Computed values

* N₂H₄ on aminated m-HfO₂(001) (3.8 bridging NH₂ and 3.8 bridging OH per nm²), intact molecule, surface coverage 0.95 nm^-2: r2SCAN+rVV10 (remark: the surface is metastable, as it has a lower form) Q_Bader(adsorbate), net 0.05 e, adsorption-induced vacuum level shift -0.59 eV
* gaseous VCpF⁺, triplet, cation of: (cyclopentadienyl)fluorovanadium: ωB97M-V//ωB97X-D3(BJ) (remark: the singlet is spin-contaminated, so the true gap is probably about twice this) ΔE_elec(singlet − triplet) 0.41 eV